First-principles data

Formula & Symmetry & Case & Functional & Remark & Result \\
\hline
a single Ge adatom on bare α-Al2O3(0001) & - & - & DFT (PBEsol) & not checked against measurements & adatom binding energy relative to the free atom (negative = bound) -2.148 eV \\
aqueous conversion of [Ca(SO4)(OH)(H2O)5]⁻ (distorted pentagonal bipyramidal, singlet, ligand bound by 1 sulfuryl O) to [Ca(SO4)(OH)(H2O)4]⁻ (pentagonal bipyramidal, singlet, ligand bound by 2 sulfuryl O) & - & balanced by liquid water; ligand, in any protonation state: sulfate & r2SCAN-D4/SMD//B3LYP-D4 with no outer waters & not checked against measurements & ΔG⦵ at 25 °C 3.2 kJ mol⁻¹ \\
non-crystalline Si2N2O with functional groups at areal densities of 1.7 nm⁻² (NH2), 3.4 nm⁻² (OH) and 3.4 nm⁻² (NH) & - & etch step (*NH)(*O)Si(OH)2 + H2O(g) → (*NH)Si(OH)3 + *OH (H2O breaking the Si-O back bond, with a neighbouring group of the surface as the proton's relay; once the site has reacted with 1 H2O), reacting Si initially has nearest neighbors O at 1.62, 1.63 and 1.66 Å and N at 1.71 Å and loses its bond to the one at 1.66 Å, 1.18 nm² cell & r2SCAN+rVV10 & its edge-sharing tetrahedra may be unusually reactive; one patch of a glass that a learned potential made; one site of one small amorphous model; the surface is metastable, as it has a lower form & d(Si–O) of the new bond in the product 1.64 Å; d(N–H) of the new bond in the product 1.01 Å; d(O–H) of the new bond in the product 0.99 Å \\
amorphous In-Ga oxide (In:Ga = 2:1) & - & In atom (bonded to 5 O; 3.89 Å from the defect) at an O vacancy (charge 0; the missing O was bonded to 1 In and 2 Ga; nearest metals Ga at 1.7 Å, Ga at 2.0 Å, In at 2.4 Å, In at 2.9 Å and Ga at 3.7 Å) & r2SCAN meta-GGA & such values missed their lab check, which had only other elements; a learned potential made the glass; it may ionize in a larger cell & quadrupole coupling constant C_Q of ¹¹⁵In 179 MHz; electric field gradient asymmetry parameter 0.78 \\
freestanding Hf0.5Zr0.5O2 membrane with (111) faces and 5 cation layers, derived from the monoclinic P21/c polymorph & - & Hf/Zr alternating plane by plane, after adsorption of 3 NH3 per side per 49 Å² cell & r2SCAN+rVV10 & not checked against measurements & interlayer separation Δz between cation planes 1 and 2 (plane 1 at the surface, two-face average) 2.825 Å; interlayer separation Δz between cation planes 2 and 3 (plane 1 at the surface, two-face average) 2.830 Å \\
NaCl-type CaO with 8 Sr substituted for Ca per 16 formula units & - & single quasi-random supercell, zero stress & r2SCAN+rVV10 & not checked against measurements & energy referenced to 0.5 CaO and 0.5 SrO in the rock-salt structure 71.8 meV per formula unit \\
clean TiN(100) slab & - & surface Ti atom (bonded to 5 N, and to O of the adsorbate; 0.1 Å below the adsorbate-free surface's top heavy atom; one of 4 alike) beside the adsorbed product of the step W(CO)6 → W(CO)5* + CO*, adsorbate coverage of 0.86 per nm² & r2SCAN ΔSCF on r2SCAN+rVV10 geometries & its lab check passed, but had no case like this; the program warned about the relaxation's electronic state; the product may have lower forms & binding energy offset of the titanium 2p3/2 photoemission peak from the substrate's own peak 0.24 eV; Ti 2p3/2 core-level shift excluding final-state screening, relative to the same line of the substrate 0.33 eV; ΔBE_final(Ti 2p3/2) vs. substrate peak -0.09 eV \\
dissociation of adsorbed SiH2I2 into adsorbed SiH2I and I on Co/Si-terminated CoSi(100) at a preadsorbed Si coverage of 13.7 nm⁻² & - & slab area 1.17 × 10⁻¹⁴ cm² per cell & RPBE//rev-vdW-DF2 & not checked against measurements & reaction energy with each species adsorbed separately -1.54 eV \\
anatase TiO2 co-doped with 1 Gd substituting for Ti and 1 interstitial H per 16 formula units & - & most favorable arrangement found, cell and ions relaxed, space group Pm, axes referred to ideal anatase, a ≤ b & r2SCAN+rVV10 & not checked against measurements; functionals disagree on whether it's polar; includes local shifts around the defects & average Ti polar off-centering along a 0.000 Å; average polar shift of Ti in the b direction 0.006 Å; mean polar displacement Δ_Ti along c 0.007 Å; ionic contribution to the polarization based on formal charges 0.2 μC/cm2 \\
β-Si3N4(0001) with 6.0 OH/nm² and 6.0 NH/nm² & - & band of the antisymmetric Si-C stretch of CH3 bonded to Si (mixed with the rock of CH3 bonded to Si; one mode per cell) at the reacting site after the step O-H* + SiMe3(NMe2) → O-SiMe3* + HNMe2, computational cell 1.5 nm² in area & rev-vdW-DF2 & such values missed their lab check in r2SCAN+rVV10; the product may have lower forms & vibrational frequency in the harmonic approximation 674 cm^-1 \\
Al3Ru2 & I4/mmm, tetragonal & vacancy-mediated Ni diffusion, replacing ruthenium, with a ruthenium-site vacancy as its partner & optB86b-vdW on r2SCAN geometries & not checked against measurements; an upper bound; activation energies built on it missed their lab check & barrier to migration parallel to the (001) plane 3.17 eV; upper bound on the 3D migration barrier 5.83 eV; energy of the highest solute–vacancy exchange transition state above the lowest-energy solute–vacancy pair 2.48 eV \\
perovskite SrZrO3 with 1 Sc for Zr and 1 F for O in 8 formula units & - & lowest arrangement found, stress-free, space group P1, pseudocubic axes a ≤ b ≤ c, single domain at 0 K and fixed strain & DFT (PBEsol) & the same calculation in r2SCAN+rVV10 missed its lab check; the cell is polar, so this may be a frozen ferroelectric's response & static relative permittivity εr (lowest principal value) 29.7; median eigenvalue of the static permittivity tensor εs 33.1; largest principal static dielectric constant 36.0 \\
SiF4 adsorbed on Ge(100)-(2×1) with one OH and one H per dimer, all OH on the same side of the row & - & coverage 0.78 × 10¹⁴ cm⁻², molecular state & HSE06-D3//r2SCAN+rVV10 & not checked against measurements & E_slab+ads − E_slab − E_ads,free -0.59 eV \\
clean (001)-oriented C54 TiSi2 surface & - & C atom (bonded to 3 H and C; 3.2 Å above the adsorbate-free surface's top heavy atom; one of 5 alike) of intact adsorbed W(NtBu)2(NMe2)2, adsorbate coverage of 0.64 per nm² & r2SCAN on r2SCAN+rVV10 geometries & the thin slab distorts; the surface is metastable, as it has a lower form; partly dissociated, with a bond stretched by over 18%; a bond of the surface opens & ground-state q_Bader(C) -0.04 e; Bader charge of C with the core hole (hole charge included) -1.12 e; change in adsorbate Bader electron population from the ground state to the core-hole state (overestimates electron transfer) 0.54; initial-state ΔBE(C 1s) range across like atoms (max − min) 0.50 eV \\
interstitial H near the interface of SiO2 on the polar faces of Al0.25Ga0.75N & - & 2.4 Å into the amorphous SiO2 from interface 1, the metal face, (0001), of Al0.25Ga0.75N against SiO2, bonded to 1 O at charge +1, bonded to 1 Al + 1 Si at charge -1 & HSE06 hybrid DFT & one site in one model; its depth differs with its charge & net spin moment of the cell at charge -1 0.00 μ_B; nearest-neighbor distance of the H atom, to Si, charge state -1 1.645 Å; IAO charge of the H atom, charge state -1 -0.24 e \\
wurtzite ZnO & - & v_{O}-Cu_{Zn} complex, M_tot = 1 μ_B at q = 0, M_tot = 0 μ_B at q = -1 & HSE06 + one-dimensional multiphonon theory & one charge is never the lowest (negative U); the carrier changes its orbital on the way; from an extrapolated curve; other routes probably dominate; such values missed their lab check badly, and real capture can be far faster & hole-capture cross section of the -1 charge state at 300 K, direct multiphonon process 6.9e-17 cm²; hole-capture cross section of the -1 charge state at 150 K, direct multiphonon process 2.4e-17 cm²; hole-capture cross section of the -1 charge state at 450 K, direct multiphonon process 1.7e-16 cm²; direct multiphonon rate coefficient for hole capture at T = 300 K into the defect with initial charge q = -1 6.1e-10 cm³/s; local Arrhenius activation energy of the cross-section for capturing a hole at charge -1, near 300 K 0.05 eV \\
the aqueous cleavage of the Ga-N bond of Ga(OH)F(H2O)-NHGa(OH)2(H2O) (a cluster model of GaN) by acid hydrolysis with H3O⁺ & - & 3 further explicit waters, etchant at 1 mol/L, hydrolysis & ωB97M-V/SMD//B3LYP-D4 & this method missed its lab check; the metal has fewer neighbors than in many solids, so may react far more easily than its film; the metal may hold too few waters; ωB97M-V's barriers on metals are below measured ones; forms with a further bridge, which can be much lower, were left out & ΔG‡ at 25 °C (maximum rise in G from the reactants or any prior minimum) 71.9 kJ mol⁻¹; log10 k (Eyring, per bond, k in s⁻¹, 25 °C, 1 M etchant) 0.2 \\
AlMe2(OiPr) adsorbed on bare Cu2O(111) & - & coverage 0.81 per nm², reacted: split into AlC4H10O (on Cu and O) and CH3 (on O), 1 Al-C bond opened & RPBE-D3//r2SCAN+rVV10 & not checked against measurements; counts from the monomer, though the vapour can be largely dimers; other products may be lower & energy of reactive adsorption from the gas phase, negative for exothermic adsorption -3.87 eV \\
4H-SiC & - & H_{i}-Ga_{Si} complex, 4H polytype, charge 0, on the Si site with 4 C at 1.89 to 1.90 Å, atom: C with 1 H at 1.10 Å and 3 Si at 1.87 to 1.89 Å, 1.1 Å from the defect & PBEsol ΔSCF on r2SCAN geometries & such values missed their lab check; it made C-H's shift too negative & C 1s binding energy shift with respect to the corresponding site in the pristine bulk 0.49 eV; ΔEB(C 1s) relative to the perfect-crystal C site average 0.51 eV \\
rock salt Al0.75Sc0.25N with Si on 8.33% of the cation sites and C on 8.33% of the anion sites & - & stress-free, one quasi-random Al32Sc12Si4C4N44 cell & r2SCAN meta-GGA & not checked against measurements & lattice parameter a 4.193 Å \\
the gas-phase dissociation La(NEtMe)2(OH) → La(NEtMe)(OH) + NEtMe & - & - & B2GP-PLYP-D3(BJ)//ωB97X-D3(BJ) & not checked against measurements & bond strength (BDE, 0 K) 3.43 eV \\
surface step Si3H8* + I* → SiH3SiH2SiH2* + HI* on the Si-terminated NbSi2(10-12) surface carrying 5.2 preadsorbed I per nm² & - & slab area 1.53 × 10⁻¹⁴ cm² per cell & optB88-vdW//rev-vdW-DF2 & not checked against measurements; an adsorbed state may be short-lived; the layer rearranges into a higher form than its reference, and a lower one may exist & reaction energy with each species adsorbed separately 0.60 eV \\
gaseous ZrEtCl3 & - & name: trichloro(ethyl)zirconium & binary-encounter-Bethe (BEB) theory on G0W0 levels//ωB97X-D3(BJ) & not checked against measurements & total electron-impact ionization cross section at 12 eV 0.265 Å²; total electron-impact ionization cross section at 15 eV 2.82 Å²; total electron-impact ionization cross section at 20 eV 7.92 Å²; total electron-impact ionization cross section at 30 eV 14.6 Å²; total electron-impact ionization cross section at 50 eV 19.6 Å²; total electron-impact ionization cross section at 70 eV 20.5 Å² \\
stibnite Sb2S3 & Pnma, orthorhombic & Pt_{i} defect & r2SCAN+rVV10 with HSE06 band edges & a lower state may be missing & zero-phonon line (ZPL) for electron capture at q = +4 1.03 eV \\
amorphous In-Ga-Zn oxide (In:Ga:Zn = 1:3:6) & - & In atom (bonded to 4 O; 2.79 Å from the defect) at interstitial H (charge +1; as a hydroxyl; nearest metals Zn at 2.5 Å, Ga at 2.7 Å, In at 2.8 Å, Zn at 3.0 Å and Zn at 3.1 Å) & r2SCAN meta-GGA & not checked against measurements; a learned potential made the glass; without the cell's charged background, about 0.2 eV higher per unit of positive charge; with the core hole its sign may differ & In 1s binding energy shift without final-state effects, relative to the In average in the defect-free film 0.57 eV; initial-state chemical shift of the In 1s XPS binding energy from the same atom's defect-free value 0.29 eV \\
low quartz (SiO2) & - & v_{Si}-P_{Si} complex, energetically preferred configuration in each charge state & HSE06 hybrid DFT & depends on the cell's size; the supercell may bias an open shell's anisotropy; not checked against measurements & lowest principal value of the defect elastic dipole, q = +1, Fermi energy at the valence-band maximum (expansion positive) -30.5 eV; intermediate principal value of the elastic dipole tensor (positive = expansive) for charge state +1, Fermi level at the VBM -2.3 eV; largest eigenvalue of the defect force-dipole tensor at charge +1, with the Fermi level at the valence band edge (positive when the defect expands the lattice) 9.6 eV \\
bilayer of GaSe-type GaInTe2 (Te-In-Ga-Te from the bottom) on GaSe-type GaInTe2 (Te-Ga-In-Te from the bottom) in AbbA AccA stacking & - & site letters run upward through the stack, cations lowercase and anions uppercase & rev-vdW-DF2 & not checked against measurements; sensitive to the choice of valence shells & stacking energy relative to AbbA BaaB 92.19 meV per unit cell; interlayer spacing d (between the facing atomic planes) 4.104 Å \\
bare bixbyite Y2O3(111) & - & Br atom (bonded to 3 Y of the surface) of reacted HBr (split into Br (on Y) and H (on O)), coverage 0.52 per nm² & r2SCAN ΔSCF on r2SCAN+rVV10 geometries & not checked against measurements; other products may be lower & chemical shift ΔEb of the bromine 3d5/2 binding energy relative to bromine bonded to hydrogen in HBr vapour -3.62 eV; initial-state term of ΔEB(Br 3d5/2) relative to Br attached to H in HBr gas -1.45 eV; final-state component ΔE_final of the Br 3d5/2 shift from Br bonded to H in HBr gas -2.17 eV \\
borosilicate glass with four B to 15 Si (modelled as Si30B8O72) & - & reaction Si-O + HCl → Si-Cl + H-O of one molecule with one Si-O bond, at one 1.62 Å bond picked as typical, with the attacked Si bonded to 4 O, and the leaving O to 2 Si at an angle of 151° to the bond, with the molecule beside it, before it reacts & r2SCAN+rVV10 & the glass is a bond-switching model & atoms-in-molecules (AIM) charge on the Si undergoing attack 3.26 e; Bader charge of the leaving oxygen -1.64 e; Bader charge of the chlorine from the molecule -0.35 e; q_Bader(transferred H) 0.34 e \\
vitreous Al2SiO5 & - & reaction Si-O + HCl → Si-Cl + H-O of one molecule with one Si-O bond, for one 1.59 Å bond taken as typical, with O (linking 1 Si and 1 Al at 143°) displaced from the attacked Si (4-fold coordinated by O) & PBE0-D3(BJ) on r2SCAN+rVV10 geometries & a learned potential made the glass; the molecule splits at another bond first & calculated band gap Eg of the simulation cell (Γ point, product) 6.20 eV \\
ZrSi2 & Cmcm, orthorhombic & vacancy-mediated Li diffusion, substitutional on the Si site, bound to V_Si, lattice parameters c < a < b, chemical-potential bounds set by elemental phases or spontaneous vacancies, no competing compounds & optB86b-vdW on r2SCAN geometries & the same calculation in r2SCAN missed its lab check; diffusion in real samples may be far faster & Zr-rich activation energy for diffusion via equilibrium vacancies 1.25 eV; Si-rich activation energy for diffusion via equilibrium vacancies 2.26 eV \\
HCl* dissociation to Cl* + H* on P-precovered (10.2 nm⁻²) Si-terminated IrSi(011) (axes b < a < c) & - & slab area 1.57 × 10⁻¹⁴ cm² per cell & rev-vdW-DF2 & the surface itself rearranges & stretched Cl-H bond length in the TS geometry (bond breaking) 1.57 Å; magnitude of the imaginary vibrational wavenumber at the saddle point, slab kept rigid 699 cm^-1; net adsorbate charge at the transition state from Bader analysis -0.27 e; ΔE_ZPE‡ for the forward reaction -0.09 eV \\